First-principles data

HSE06 run on diamond cubic Si [Fd-3m], Pt on Si's site next to interstitial C, charge +1, spin 1/2, about Cs symmetry, nucleus: Si with 4 Si at 2.34 to 2.37 Å, 3.43 Å from the atom with the most spin, mean of 2 alike (remark: the isotropic part lacks core polarization) finished: principal ²⁹Si hyperfine value (smallest in size) = -18.4 MHz, principal ²⁹Si hyperfine value (middle in size) = -18.9 MHz, principal ²⁹Si hyperfine value (largest in size) = -29.5 MHz